## Cs₃F₉Pb₂Sr (#164)
r2SCAN results
average Bader volume of Cs: 37.7 Å³
average Bader volume of Sr: 16.5 Å³
average Bader volume of Pb: 20.9 Å³
average Bader volume of F: 18.1 Å³

## AlC₂Ta₂Zr (#194)
r2SCAN results
4d orbital population per Zr atom (occupied states): 2.9
5d orbital population per Ta atom (occupied states): 3.9
occupied Ta 5d band center relative to the Fermi level: -3.30 eV
3p orbital population per Al atom (occupied states): 2.2
occupied Al 3p band center relative to the Fermi level: -3.20 eV
2p orbital population per C atom (occupied states): 3.3

## Ca6Mg5Ga (Immm)
r2SCAN results
elastic stiffness C11: 60.1 GPa
elastic stiffness C12: 23.5 GPa
elastic stiffness C13: 2.1 GPa
elastic stiffness C22: 37.2 GPa
elastic stiffness C23: 25.0 GPa
elastic stiffness C33: 57.4 GPa

## AgBa₂O₆Tl₂ (#12)
r2SCAN results
interband imaginary permittivity ε″ at 3 eV: 2.9
interband imaginary permittivity ε″ at 5 eV: 2.0

## CsIn₅S₈ (#12)
r2SCAN results
conduction-band effective mass along b: 0.19 m0
electron mass 25° off the [10−1] direction: 0.20 m0
electron mass 13° off the [101] direction: 0.28 m0

## Ca₃Ga₂La (#26)
r2SCAN results
Fermi-level DOS projected onto Ca 3d orbitals (per eV per Ca atom): 0.47
Fermi-level DOS projected onto La 5d orbitals (per eV per La atom): 0.93
Fermi-level DOS projected onto La 4f orbitals (per eV per La atom): 0.11
Fermi-level DOS projected onto Ga 4s orbitals (per eV per Ga atom): 0.015
Fermi-level DOS projected onto Ga 4p orbitals (per eV per Ga atom): 1.17

## CaGa₃Sr₂Zn₄ (#115)
r2SCAN results
EFG tensor eigenvalue V_zz for Sr: 3.02 ×10²¹ V/m²
strontium electric field gradient (EFG) asymmetry parameter: 0.63
absolute value of the nuclear quadrupole coupling constant of strontium: 22.3 MHz
highest Sr NQR frequency: 3.59 MHz
EFG tensor eigenvalue V_zz for Ca: 2.51 ×10²¹ V/m²
calcium electric field gradient (EFG) asymmetry parameter: 0.00

## CrRb₂S₄Ti (#70)
r²SCAN+rVV10 results
4p orbital population per Rb atom (occupied states): 6.0
mean energy of the filled rubidium 4p states measured from the valence band edge: -11.54 eV
3d orbital population per Cr atom (occupied states): 4.8
mean energy of the filled chromium 3d states measured from the valence band edge: -2.27 eV
3d orbital population per Ti atom (occupied states): 2.7
3p orbital population per S atom (occupied states): 4.8

## CrMoO₃ (#148)
r²SCAN+U results
3d orbital population per Cr atom (occupied states): 4.1
mean energy of the filled chromium 3d states measured from the valence band edge: -2.51 eV
4d orbital population per Mo atom (occupied states): 4.1
mean energy of the filled molybdenum 4d states measured from the valence band edge: -2.80 eV
2p orbital population per O atom (occupied states): 5.0
mean energy of the filled oxygen 2p states measured from the valence band edge: -4.06 eV

## Pt₃Ti₂Zn₂ (#166)
r2SCAN results
Drude plasma frequency: 2.74 eV
root-mean-square Fermi velocity: 3.10 ×10⁵ m/s
ρ_0 × λ: 22.2 ×10⁻¹⁶ Ω m²
ħω_p,min: 2.27 eV
maximum Drude plasma frequency: 2.95 eV
resistivity–mean free path product along the best axis: 19.9 ×10⁻¹⁶ Ω m²

## La4Ge2Te (I-42d)
r2SCAN results
magnetic moment: 0.23 μ_B/atom

## K2TlUTe4 (P2/m)
r²SCAN+rVV10 results
Fermi-level DOS projected onto Tl 6s orbitals (per eV per Tl atom): 0.77
Fermi-level DOS projected onto Tl 6p orbitals (per eV per Tl atom): 0.018
Fermi-level DOS projected onto U 6d orbitals (per eV per U atom): 0.31
Fermi-level DOS projected onto U 5f orbitals (per eV per U atom): 0.85
Fermi-level DOS projected onto Te 5s orbitals (per eV per Te atom): 0.005
Fermi-level DOS projected onto Te 5p orbitals (per eV per Te atom): 0.47

## AgAlMg₂Te₄ (#121)
r²SCAN+rVV10 results
elastic stiffness C11: 55.7 GPa
elastic stiffness C12: 37.2 GPa
elastic stiffness C13: 37.6 GPa
elastic stiffness C33: 54.0 GPa
elastic stiffness C44: 19.8 GPa
elastic stiffness C66: 20.7 GPa

## Fe₁₅V₂Y₂ (#166)
r2SCAN results
formation energy from the elements: -0.01 eV/atom

## ScV2O6 (Cm)
HSE06 results
magnitude of the largest V magnetic moment within atomic spheres: 0.72 μB

## Ga₃Ge₂PdSc₃ (#189)
r2SCAN results
average Bader volume of Sc: 11.7 Å³
average Bader volume of Pd: 21.2 Å³
average Bader volume of Ga: 17.1 Å³
average Bader volume of Ge: 24.5 Å³

## Cl₆CsTlU (#163)
r²SCAN+U results
computed E_g (direct): 1.86 eV
computed band-gap energy (incl. SOC): 1.48 eV

## LaMg₂Pt (#63)
r2SCAN results
bulk modulus B_0: 64 GPa

## Ba₃Cl₂O₅W (#63)
r²SCAN + spin-orbit coupling results
spin splitting of the valence band: 0.00 meV
spin-splitting coefficient α_VB: 0.00 eV Å
magnitude of the conduction-band spin splitting: 0.00 meV
coefficient α of the linear-in-k spin splitting in the conduction band: 0.00 eV Å

## Al₂C₃Th₂ (#58)
r2SCAN results
6d orbital population per Th atom (occupied states): 2.3
5f orbital population per Th atom (occupied states): 0.7
occupied Th 5f band center relative to the Fermi level: -1.83 eV
3p orbital population per Al atom (occupied states): 1.6
2p orbital population per C atom (occupied states): 3.3
occupied C 2p band center relative to the Fermi level: -2.44 eV

## O₂S₃Sb₃ (#139)
r²SCAN+rVV10 results
average partial charge on antimony by Bader partitioning: 1.62 e
average partial charge on oxygen by Bader partitioning: -1.27 e
average partial charge on sulfur by Bader partitioning: -0.78 e

## CuGaPtTi (#216)
r2SCAN results
atomic volume: 14.3 Å3/atom

## Ag₂O₇Pu₂ (#12)
r²SCAN+U results
average Bader volume of Ag: 18.5 Å³
average Bader volume of Pu: 14.2 Å³
average Bader volume of O: 13.3 Å³

## AlIn₃Pd₄ (#123)
r2SCAN results
Fermi-level DOS projected onto Pd 4d orbitals (per eV per Pd atom): 0.20
Fermi-level DOS projected onto In 5s orbitals (per eV per In atom): 0.076
Fermi-level DOS projected onto In 5p orbitals (per eV per In atom): 0.30
Fermi-level DOS projected onto Al 3p orbitals (per eV per Al atom): 0.27

## Co₃HfSc₂ (#164)
r2SCAN results
EFG tensor eigenvalue V_zz for Hf: -0.36 ×10²¹ V/m²
hafnium electric field gradient (EFG) asymmetry parameter: 0.00
absolute value of the nuclear quadrupole coupling constant of hafnium: 28.9 MHz
highest Hf NQR frequency: 6.20 MHz

## Ba₃InPd₂ (#14)
r2SCAN results
Fermi-level DOS projected onto Ba 5d orbitals (per eV per Ba atom): 0.68
Fermi-level DOS projected onto Pd 4d orbitals (per eV per Pd atom): 0.16
Fermi-level DOS projected onto In 5s orbitals (per eV per In atom): 0.023
Fermi-level DOS projected onto In 5p orbitals (per eV per In atom): 1.29

## Eu₂H₃I (#164)
r2SCAN results
average partial charge on europium by Bader partitioning: 1.42 e
average partial charge on hydrogen by Bader partitioning: -0.69 e
average partial charge on iodine by Bader partitioning: -0.76 e

## Ga₂Pd₆Sb (#189)
r2SCAN results
C_abs/V of a small sphere in water (400–700 nm): 18 μm²/μm³
C_abs/V of a small sphere in water (700–1350 nm): 6.8 μm²/μm³

## K2SnBr4 (P21212)
r²SCAN+rVV10 results
ratio of bulk to shear moduli (K/G): 2.09
compressional wave velocity: 2.69 km/s
transverse wave speed c_T: 1.46 km/s
mean acoustic wave velocity: 1.62 km/s
characteristic Debye temperature Θ: 148 K
κ_min: 0.29 W/(m·K)

## AsLaRh (#187)
r2SCAN results
C_abs/V of a small sphere in water (400–700 nm): 22 μm²/μm³
C_abs/V of a small sphere in water (700–1350 nm): 5.2 μm²/μm³

## Sc13Ga2 (P-1)
r2SCAN results
average partial charge on scandium by Bader partitioning: 0.48 e
average partial charge on gallium by Bader partitioning: -2.56 e

## FeH₄KO₁₄P₄ (#2)
HSE06 results
computed band gap: 4.39 eV